r2SCAN+rVV10 gives aniline adsorbed on bare monoclinic WO3(001) (0.92 intact molecules per nm²) a shortest N_ads–W_surf bond distance of 2.38 Å, a shortest H···O hydrogen-bond distance (adsorbate N-H donor) of 2.07 Å, a maximum change in C–N bond length upon adsorption of 0.051 Å, a maximum change in N–H bond length upon adsorption of 0.014 Å and a largest C-C bond length change, adsorbed minus free molecule of -0.010 Å. vdW-DF2 predicts that benzotriazole adsorbed on W(110), with half a layer of O in threefold hollows (2×1) (0.88 intact molecules per nm²) has a shortest N_ads–W_surf bond distance of 2.15 Å.